First-principles data

| Compound | System | Functional | Remark | Free energy of activation ΔG_act (25 °C, max. rise from reactants or any prior minimum) [kJ/mol] | log10 of the pseudo-first-order Eyring rate constant per bond in s⁻¹ at 25 °C and 1 mol/L etchant |
|---|---|---|---|---|---|
| aqueous cleavage of the Si-O bond of Si-OH at a bridgehead of the cage Si(OSiH2O)3SiH (a cluster model of SiO2) by water (helped by H3PO4) | 3 additional explicit water molecules, 1 M etchant, associative mechanism | r2SCAN-D4/SMD//B3LYP-D4 | this method missed its lab check | 65.2 | 1.4 |